Computed values

Within r²SCAN, AgCdGaTe3 (space group Cm) (temperature: 300, doping: 20) is found to have a N<sub>v</sub>*K* for electrons (n = 10²⁰ cm⁻³, T = 300 K) of 2.8, a thermoelectric power factor (PF) anisotropy ratio, best/worst axis, with electron doping optimized for the best axis (T = 300 K) of 4.8, a Fermi surface complexity factor at 300 K for a hole concentration of 10²⁰ cm⁻³ of 2.5 and a ratio of the maximum p-type power factor along the best axis to the worst-axis power factor at the same carrier concentration and 300 K of 266.7.
Within r²SCAN, cubic nickel diphosphide (temperature: 300, doping: 20) is found to have a N<sub>v</sub>*K* for electrons (n = 10²⁰ cm⁻³, T = 300 K) of 3.0, a Fermi surface complexity factor at 300 K for a hole concentration of 10²⁰ cm⁻³ of 12.1 and a ratio of the maximum p-type power factor along the best axis to the worst-axis power factor at the same carrier concentration and 300 K of 1.0.